Calculated properties

r2SCAN meta-GGA predicts that F on O's site in amorphous In-Ga-Zn oxide (In:Ga:Zn = 1:2:1) (at an O site originally bonded to Ga at 1.84 Å, Ga at 1.87 Å, Zn at 2.33 Å, Fermi level at the conduction band minimum, against ½F2 and ½O2) (remark: a learned potential made the glass; not checked against measurements; one site in one model) has a defect formation energy, q = +1 of -1.33 eV. ωB97X-D3(BJ) gives the gas-phase reaction Hf(MeCp)2(CH3)2 + Si(OH)2(OSiH3)2 → Hf(OSi(OH)(OSiH3)2)(MeCp)(CH3)2 + MeCpH (second reactant: a molecular model of a geminal silanol; surface modeled: silica; MeCpH: 1-methylcyclopentadiene) a ΔS‡(298 K, 1 bar) relative to separated reactants on the singlet surface of -205.4 J/(mol K) and a ΔZPE‡ (singlet, relative to separated reactants) of -11.3 kJ mol⁻¹. ωB97M-V/SMD//B3LYP-D4 with no outer waters gives the aqueous conversion of [CeF3(OH)]⁻ (tetrahedral, doublet) to [CeF3(OH)(H2O)2]⁻ (octahedral, doublet) (balanced by liquid water) (remark: not checked against measurements) a standard-state Gibbs free energy change (25 °C) of 7.7 kJ mol⁻¹. transition-state theory on r2SCAN+rVV10 gives the etch step (*Si)SiH2Cl + HCl(g) → *SiH + SiH2Cl2(g) (HCl breaking the last Si-Si back bond) on (111)-oriented silicon in which every top surface atom carries one H atom (1.15 nm² cell) (remark: this method missed its lab check on barriers) a log10(r/s⁻¹) for barrier crossing per vacant site from the gas at 1 Torr and 25 °C of -18.4, a log10(r/s⁻¹) for barrier crossing per vacant site from the gas at 1 Torr and 250 °C of -9.5, a log10(r/s⁻¹) for barrier crossing per vacant site from the gas at 1 Torr and 600 °C of -4.6, a log10 of the rate constant in s⁻¹ for passage from the adsorbed state through the TS at 25 °C of -12.3 and a log10 of the rate constant in s⁻¹ for passage from the adsorbed state through the TS at 250 °C of -2.1. HSE06 on r2SCAN geometries gives an O atom (bonded to 1 In and 2 Ga at 1.84 to 2.18 Å) in low-density amorphous InGaZnO4 (5.53 g/cm³) (defect-free, quenched sample 8) (remark: such values missed their lab check; a learned potential made the glass) a ¹⁷O NMR quadrupolar coupling parameter C_Q of 6.35 MHz. transition-state theory on r2SCAN+rVV10 predicts that the reaction O-AlMe2* + O3 → O-AlMe(CH2-OOOH)* (oxidant's insertion; following O-H* + AlMe3 → O-AlMe2* + CH4; the grafted Al is bonded to one O and one OH of the surface) on hydroxyl-covered α-Al2O3(0001) surface bearing 15.3 bridging OH groups nm⁻² (1.37 nm² cell) (remark: not checked against measurements; a higher saddle may lie on the way; one determinant describes ozone poorly) has a log10(rate/s⁻¹) per free site from the gas at 1 Torr, 300 °C of 3.6 and a log10(rate/s⁻¹) per free site from the gas at 1 Torr, 400 °C of 3.5. PBE0-D3(BJ)//ωB97X-D3(BJ) predicts that TeH → Te + H (gas phase) (remark: not checked against measurements) has a bond cleavage energy at 0 K of 2.71 eV. ωB97X-D3(BJ) predicts that gaseous AsBr (name: arsenic monobromide) has an As-Br internuclear distance of 2.284 Å. RPBE//rev-vdW-DF2 predicts that Ti(HCl)CpN adsorbed on N/Ti-terminated TiN(100) (remark: the same calculation in rev-vdW-DF2 missed its lab check; some starts fell apart, so it may be short-lived) has a formation energy (reference states: Ti(s), CH4(g), HCl(g), NH3(g), H2(g)) of 8.97 eV. optB88-vdW//rev-vdW-DF2 predicts that the reaction Mo(CH3C(CH2)(CH3)N)* → Mo* + CH3C(CH2)(CH3)N* on Si-terminated tetragonal MoSi2(112) (remark: the same calculation in rev-vdW-DF2 missed its lab check; no saddle, and the path may rise further) has an Ea along the proposed path (from the adsorbed reactant) of 0.87 eV. r2SCAN meta-GGA predicts that an H atom (neighbours In at 1.86 Å (which has 4 O), In at 2.08 Å (5 O); nearest O at 2.81 and 2.92 Å) at an O vacancy holding two H (charge 0; as two H on metals; the missing O was bonded to 3 In and 1 Zn; nearest metals In at 1.9 Å, In at 2.5 Å, In at 2.5 Å, Zn at 2.6 Å and In at 3.6 Å) in a-InGaZnO (In:Ga:Zn = 5:1:3) (remark: such values missed their lab check, which had only other elements; a learned potential made the glass) has a quadrupolar coupling C_Q(²H) of 0.057 MHz and an electric field gradient asymmetry parameter of 0.09. HSE06-D3(BJ)//r2SCAN+rVV10 gives the reaction Ru(dmbd)(CO)3 → Ru(dmbd)(CO)2* + CO (Ru(dmbd)(CO)3 = tricarbonyl(2,3-dimethylbutadiene)ruthenium) at a full inhibitor layer of trimethoxy(propyl)silane (bound by Si(nPr)(OMe)3 + H* → SiC5H13O2* + CH4O; 2.8 per nm²), less one molecule per cell, on amorphous SiO2 film surface with an areal OH density of 4.1/nm² (1.45 nm² cell) (remark: not checked against measurements; a spectator ligand has slipped on or left its metal; one patch of a glass that a learned potential made; the separated products may be too high; the slab has a lower form) an overall energy change of reaction from isolated reactants to isolated products of 1.83 eV. PBEsol ΔSCF on HSE06 geometries gives the mean line of the regular Si atoms inside the amorphous SiO2 in a stack of polar-face SiO2/4H-SiC interface model 2 (remark: one small model of the interface; the frozen core made Si's shifts 12% too large in test molecules; includes this model's interface dipole) a Si 2p core-electron binding energy shift (ΔCEBE), with the 4H-SiC interior average set to zero of 2.51 eV. r2SCAN meta-GGA gives SrHg2 [P6/mmm] (remark: the lattice has imaginary phonons at 295 K in one or more functionals) an a-axis lattice constant of 5.033 Å and a unit cell dimension c of 3.919 Å. In experiments on it, a = 4.929, c = 3.869 Å (AlB2 type). r2SCAN + SOC + Boltzmann transport with a constant mean free path gives Zr3Cu4Si2 [P-62m] (r2SCAN structure) (remark: the same calculation in r2SCAN missed its lab check) a 295 K Hall concentration (unsigned, from the mean Hall coefficient) of 0.917 ×10²² cm⁻³ and a μ_Hall/ℓ (T = 295 K, MFP ℓ in nm) of 2.18 cm²/Vs. RPBE//rev-vdW-DF2 predicts that HCOOH on the (211) surface of rhodium (remark: the same calculation in rev-vdW-DF2 missed its lab check) has an adsorption energy ΔE_ads (exothermic negative) of -0.38 eV and a formation energy referenced to gas-phase H2O, CH4 and H2 of 1.75 eV. HSE06//r2SCAN+rVV10 gives HCl-covered hydroxylated anatase TiO2(001) (terminal OH density 4.7 nm⁻², HCl coverage 1.6 nm⁻²) (1.28 nm² cell) a change in the vacuum level from the unmodified surface, with potentials aligned deep in the slab of -0.18 eV. scalar-relativistic r2SCAN predicts that an isolated pair of neutral Cu and Bi atoms (lowest electronic state found, positive if the Bi end is positive) has a permanent dipole moment (PDM) at R = 0.35 Å of -1.05 D, a permanent dipole moment (PDM) at R = 0.4 Å of -2.01 D, a permanent dipole moment (PDM) at R = 0.45 Å of -5.09 D, a permanent dipole moment (PDM) at R = 0.5 Å of -4.79 D, a permanent dipole moment (PDM) at R = 0.6 Å of -3.38 D and a permanent dipole moment (PDM) at R = 0.7 Å of -2.04 D. ωB97X-D3(BJ) gives the gas-phase protolysis SiH4 + HI → SiH3I + H2 a r(Si–I) for the bond formed in the first product of 2.42 Å, a Si–I Mayer bond order in the first product (new bond) of 1.14, a partial atomic charge (Hirshfeld) on Si in product 1 of 0.28 e, a d(H–H) of the new bond in the second product of 0.76 Å and a Mayer bond order (MBO) of the H–H bond formed in the second product of 1.00. transition-state theory on r2SCAN-D4//PBE0-D3(BJ) predicts that the gas-phase reaction Lu(OiPr)3 → Lu(OH)(OiPr)2 + propene (remark: not checked against measurements) has a log10 of the high-pressure-limit rate constant in s⁻¹ at 200 °C of -16.2, a log10 of the high-pressure-limit rate constant in s⁻¹ at 300 °C of -11.2 and a log10 of the high-pressure-limit rate constant in s⁻¹ at 400 °C of -7.6. r2SCAN meta-GGA gives a Ga atom (bonded to 4 O at 1.81 to 1.90 Å) in indium gallium oxide (amorphous, 1 In per 5 Ga) (defect-free, quenched sample 1) (remark: such values missed their lab check; a learned potential made the glass) a ⁷¹Ga quadrupolar coupling constant C_Q of 21.6 MHz and an electric field gradient asymmetry parameter of 0.54. harmonic transition-state theory on r2SCAN+rVV10//rev-vdW-DF2 gives the reaction Mo(CH2CHCH2)* + O* → Mo(CH2CHCH)* + OH* on Mo(110) (remark: the same calculation in rev-vdW-DF2 missed its lab check on barriers) a log10 k_fwd (s⁻¹ per site, unit coverages) at 200 °C of 0.1, a log10 k_fwd (s⁻¹ per site, unit coverages) at 300 °C of 2.3, a log10 k_fwd (s⁻¹ per site, unit coverages) at 400 °C of 3.9 and a log₁₀(k_−1/s⁻¹), reverse step, per site with θ = 1 for each reacting adsorbate, T = 300 °C of 9.8. HSE06 ΔSCF predicts that a Si atom (bonded to 2 O at 1.62 to 1.64 Å and 2 Si at 2.33 to 2.37 Å; 0.2 Å into the amorphous SiO2 from the interface) in a stack of SiO2/Si0.5Ge0.5(001) with the substrate at its relaxed lattice constant (remark: atoms' shifts narrowly missed their lab check; one small model of the interface; the alloy is an ordered stand-in; the frozen core made Si's shifts 12% too large in test molecules; includes this model's interface dipole) has a Si 2p core-level shift with respect to the mean binding energy in the Si0.5Ge0.5 interior of 1.55 eV. HSE06 (relaxed in HSE06) gives an O vacancy holding one H in amorphous In-Zn oxide (In:Zn = 1:3) (mean over sites) (remark: a learned potential made the glass; not checked against measurements) a reaction energy per H atom for vacancy filling by H2 gas (negative if favourable), vacancy charge 0 empty and +1 filled, EF at the conduction band minimum of -0.60 eV and a reaction energy per H atom for vacancy filling by H2 gas (negative if favourable), vacancy charge +2 empty and +1 filled, EF at the conduction band minimum of -0.35 eV. RPBE on rescaled rev-vdW-DF2 geometries gives O_Ti in C49-TiSi2(021) (Si termination, site depth 1.3 Å) (axes a < c < b, O relaxes off the site) (remark: the same calculation in rev-vdW-DF2 missed its lab check on pure metals; the real surface would probably be partly covered by its own adatoms) a reaction energy for substituting O for Ti, consuming H2O(g) and releasing H2(g) and Ti(s) of 2.07 eV and a ΔE_seg (this site minus the equivalent site at 4.5 Å depth) of -1.64 eV. r2SCAN meta-GGA predicts that an O atom (bonded to 4 In; 3.62 Å from the defect) at interstitial H (charge -1; as H on metal; nearest metals Zn at 1.8 Å, In at 1.8 Å, Zn at 3.0 Å, Ga at 3.0 Å and In at 3.0 Å) in a-InGaZnO (In:Ga:Zn = 2:1:2) (remark: not checked against measurements; a learned potential made the glass; usually not the lowest form at this charge; includes a lasting rearrangement of the glass; without the cell's charged background, about 0.2 eV higher per unit of positive charge; with the core hole its sign may differ) has an initial-state chemical shift of the O 1s binding energy from its mean in the defect-free film of -0.01 eV and an O 1s BE shift (initial state only, same atom, defective minus pristine) of -0.03 eV. r2SCAN+rVV10 predicts that one triplet O2 molecule in Si2N2O glass (at one cell's lowest site, centred 2.62 Å from the nearest atom of the undisturbed glass, closest contact O to O 2.67 Å) (remark: not checked against measurements; a learned potential made the glass; the search can miss sites where the gas takes an electron or reacts) has an incorporation energy relative to the isolated gas species (negative if bound) of -0.04 eV and a ZPE correction to the solution energy of 0.04 eV. PBEsol on HSE06 geometries predicts that As(N) in β-N4Si3 (charge +1, spin 1/2, on the N site with 3 Si at a mean 1.73 Å, about C3h symmetry, nucleus: As with 3 Si at 2.18 Å, part of the defect and with the most spin) (remark: this charge is never the stable one; the isotropic part lacks core polarization; in a test radical the isotropic part was over 25% off the all-electron value) has a ⁷⁵As isotropic hfcc of 81.3 MHz and an axial component T of the As-75 hyperfine tensor (A∥ = a_iso + 2T) of 232 MHz. ωB97M-V//ωB97X-D3(BJ) gives gaseous SnH⁻ (anion of: tin monohydride) a multiplicity of the electronic ground state of 3. harmonic transition-state theory on RPBE//rev-vdW-DF2 gives the reaction SiH3CH3* → SiH2CH3* + H* on Si-terminated Mo3Si(110) a lg(k_fwd/s⁻¹) at 200 °C of 10.0, a lg(k_fwd/s⁻¹) at 300 °C of 10.5, a lg(k_fwd/s⁻¹) at 400 °C of 10.9, a log₁₀(k_−1/s⁻¹), reverse step, per site with θ = 1 for each reacting adsorbate, T = 300 °C of 11.0 and a log₁₀ of the surface reaction probability per collision from the gas phase at 300 °C of -0.3. r2SCAN-D4//ωB97X-D3(BJ) predicts that gaseous S3 (name: trisulfur) (remark: not checked against measurements) has an adiabatic ionisation energy to the rearranged cation of 9.26 eV, an EA_v of 2.26 eV and an anion vertical detachment energy of 2.52 eV. rev-vdW-DF2 gives C2H2* → 2 CH* on Cu(111) (remark: this method missed its lab check; the saddle has no imaginary mode on a rigid slab) an energy barrier for the surface reaction from the adsorbed initial state of 2.08 eV and a transition-state energy referenced to the vapor-phase reactant of 0.61 eV.